Within r2SCAN+rVV10, a neutral Te atom on Si's site in hydrogen-terminated Si(001)-2×1 surface, in-plane strain +3.0% (positive = tensile) (2.51 nm² cell) is found to have a bond-averaged d(Te–host) for Te in the surface atomic layer of 2.68 angstrom, a mean distance from Te in the second atomic layer to its bonded host neighbours of 2.74 angstrom, an average length of the Te–host bonds in the third atomic layer, in the trough between dimer rows of 2.74 angstrom, a mean Te–host bond length in the third atomic layer (under a dimer row) of 2.63 angstrom, a mean Te–host bond length at a layer-4 site between the dimer rows of 2.74 angstrom and a mean Te–host bond distance at a fourth-layer site beneath a dimer row of 2.62 angstrom.